MnFeNi (P3m1, no. 156), (11-20) surface, slab thickness = 6.1 Å by MACE-MPA-0 (machine-learned potential) => surface energy per unit area 2.49 J m⁻²
MgO (P42/mnm), neutral Mg interstitial, 32-atom cell, Mg-rich by DFT-LDA => E_f 2.48 eV
wurtzite ZnS (P63mc, no. 186), (10-10) surface, slab thickness = 16.2 Å by revPBE+D3 => valence band maximum below the vacuum level 5.87 eV [experimental value: ZnS (phase not stated): ionisation energy 7.5 eV]
La2ScAlO6 (R-3, no. 148) by optB88-vdW (remark: doubtful) => electron band mass 3.17 m₀